First-principles data

- Rb₃KZn₂Pb₂ (Pm), under biaxial strain of -2.25% in the (001) plane, other dimensions fixed: DFT-r2SCAN hole eff. mass (directional harmonic avg.) 1.196 m0, ΔE vs. the undeformed cell 4.065 meV per atom, mean biaxial stress (tension positive) -0.703 GPa
- Be2ZnCd5S8 (C2): SG4 hole eff. mass (directional harmonic avg.) 0.438 m0
- CIN (R3m), at 1 GPa: MN15-L hole eff. mass (directional harmonic avg.) 2.032 m0
- BaGa₂GeO₆ (R-3): DFT-PBEsol (remark: doubtful) hole eff. mass (directional harmonic avg.) 2.660 m0
- C₁₀H₁₆N₂O₂ (P-1), at 1 GPa: DFT (LDA) (remark: doubtful) hole eff. mass (directional harmonic avg.) 4.629 m0
- Sb₂TeO₆ (Aea2): DFT-r2SCAN (remark: doubtful) hole eff. mass (directional harmonic avg.) 1.178 m0
- Ba2Ag2ZnO2Se2 (I4/mmm): DFT-r2SCAN hole eff. mass (directional harmonic avg.) 0.441 m0
- Hf₃TeS₅ (P31m): mTASK hole eff. mass (directional harmonic avg.) 0.459 m0
- Mg₂Sc₂S₃Te₂ (P-3m1): DFT (LDA) (remark: doubtful) hole eff. mass (directional harmonic avg.) 1.081 m0
- B₂PAs (R3m), (10-10) biaxial strain, ε = -2.4%: GFN1-xTB (tight binding) hole eff. mass (directional harmonic avg.) 0.224 m0, ΔE vs. the undeformed cell 18.28 meV per atom, mean biaxial stress (tension positive) -10.14 GPa
- Cd₂SnS₃ (P-3m1): DFT-r2SCAN (remark: doubtful: the gap is so narrow that the bands may be inverted) hole eff. mass (directional harmonic avg.) 0.509 m0
- SrCa₂PbTe₄ (P2/m): TASK hole eff. mass (directional harmonic avg.) 0.927 m0
- Mg₂Pb₃S₃Se₂ (Imm2), (001) biaxial strain, ε = +1%: DFT-PBEsol hole eff. mass (directional harmonic avg.) 0.258 m0, ΔE vs. the undeformed cell 1.568 meV per atom, mean biaxial stress (tension positive) 1.084 GPa
- RbTlLi₂Cd₂Te₄ (C222): DFT (LDA) (remark: doubtful) hole eff. mass (directional harmonic avg.) 0.451 m0
- Ba₂SnTe₃ (C2/c), (001) biaxial strain, ε = -1.5%: AM05 (remark: doubtful) hole eff. mass (directional harmonic avg.) 0.879 m0
- C₆H₆S₆ (P2₁/c), at 1.5 GPa: vdW-DF-cx hole eff. mass (directional harmonic avg.) 4.350 m0
- C₂N₄O₄S₃ (C2/c), at 4.5 GPa: optB88-vdW hole eff. mass (directional harmonic avg.) 2.264 m0
- Mg2Cu4SiGeS6Se2 (Cm), at 10 GPa: LAK hole eff. mass (directional harmonic avg.) 0.639 m0
- Y₂PdZnO₆ (R-3): SCAN+rVV10 hole eff. mass (directional harmonic avg.) 1.775 m0
- ZnHfF₆ (P-31c): DFT (LDA) hole eff. mass (directional harmonic avg.) 3.896 m0, VRH shear modulus G 29.56 GPa, aggregate Young's modulus Y (VRH) 76.71 GPa, C11 82.71 GPa, C12 41.84 GPa
- Mg₂HgS₂Te (I-4m2): DFT-PBEsol (remark: doubtful) hole eff. mass (directional harmonic avg.) 0.702 m0
- ZnAl₂ZrN₄ (Pm): DFT-PBEsol (remark: doubtful) hole eff. mass (directional harmonic avg.) 2.448 m0
- CaOF (C2/m): DFT-HSE06 (remark: doubtful) hole eff. mass (directional harmonic avg.) 6.808 m0
- W₂Mo₂SSe₇ (P3m1): DFT (LDA) hole eff. mass (directional harmonic avg.) 1.211 m0